Simulation summary

[transition-state theory on r2SCAN+rVV10] methylated a-SiO2 representing SiOCH, with surface densities of 2.8 nm⁻² for Si-CH3 and 1.4 nm⁻² for OH, TaCl5 adsorbed on a full inhibitor layer of (dimethylamino)trimethylsilane (bound by SiMe3(NMe2) + H* → SiC3H9* + C2H7N; 0.7 per nm²), 1.45 nm² cell, gas at 10 Pa (remark: not checked against measurements; one patch of a glass that a learned potential made; the slab may have a lower form; with estimated vibrations): log10 of the equilibrium fractional coverage of the molecular (non-dissociated) precursor state at 400 °C, ignoring its reactions = -9.9
[transition-state theory on optB88-vdW//r2SCAN+rVV10] a-Al2O3 with an OH site density of 7.2 sites/nm², butyltrihydroxysilane adsorbed, 1.11 nm² cell, gas at 10 Pa (remark: not checked against measurements; one patch of a glass that a learned potential made; the slab has a lower form): log10 of the equilibrium fractional coverage of the molecular (non-dissociated) precursor state at 250 °C, ignoring its reactions = 0.0
[transition-state theory on HSE06-D3(BJ)//r2SCAN+rVV10] amorphous Si3N4 with 4.3 NH2 and 4.3 NH per 100 Å² of surface, (cyclopentadienyl)tris(dimethylamido)hafnium adsorbed on a full inhibitor layer of acetic acid (bound by AcOH + NH2* → C2H3O2* + NH3; 4.3 per nm²), 1.16 nm² cell, gas at 10 Pa (remark: not checked against measurements; one patch of a glass that a learned potential made; the slab has a lower form; with estimated vibrations): log10 of the equilibrium fractional coverage of the molecular (non-dissociated) precursor state at 250 °C, ignoring its reactions = -7.5
[transition-state theory on rev-vdW-DF2//r2SCAN+rVV10] bare (0001) face of ruthenium, diethyl disulfide adsorbed, 1.01 nm² cell, gas at 10 Pa (remark: this method missed its lab check on desorption): log10 of the equilibrium fractional coverage of the molecular (non-dissociated) precursor state at 250 °C, ignoring its reactions = -6.3
[transition-state theory on r2SCAN+rVV10] bare W(110), Mo(CO)6 adsorbed on a full inhibitor layer of butylamine (bound by BuNH2 → C4H10N* + ½ H2; 6.1 per nm²), 1.48 nm² cell, gas at 10 Pa (remark: not checked against measurements; with estimated vibrations): log10 of the equilibrium fractional coverage of the molecular (non-dissociated) precursor state at 250 °C, ignoring its reactions = -10.1
[transition-state theory on r2SCAN+rVV10] clean (100)-oriented TiN surface, tricarbonyl(trimethylenemethane)ruthenium adsorbed on a full inhibitor layer of trimethoxy(propyl)silane (bound by Si(nPr)(OMe)3 → SiC5H13O2* + CH3O*; 1.7 per nm²), 1.78 nm² cell, gas at 10 Pa (remark: not checked against measurements; its electronic state is in doubt; with estimated vibrations): log10 of the equilibrium fractional coverage of the molecular (non-dissociated) precursor state at 250 °C, ignoring its reactions = -9.6
[transition-state theory on ωB97M-V//r2SCAN+rVV10] surface-hydroxylated (-111)-oriented monoclinic HfO2 carrying 2.3 terminally bound and 2.3 bridged OH per nm², MoO2Cl2 adsorbed, 1.31 nm² cell, gas at 10 Pa (remark: not checked against measurements): log10 of the equilibrium fractional coverage of the molecular (non-dissociated) precursor state at 250 °C, ignoring its reactions = 0.0